| compound | space group | system | theory | lowest optical phonon frequency at Γ (imaginary shown as negative) [1/cm] |
|---|---|---|---|---|
| Cu$_2$InGaO$_4$ | C2/m, no. 12 | pressure: 5 GPa | r2SCAN | 99.11 |
| Pt$_3$Al | Pm$\bar{3}$m, no. 221 | - | PBEsol | 103.2 |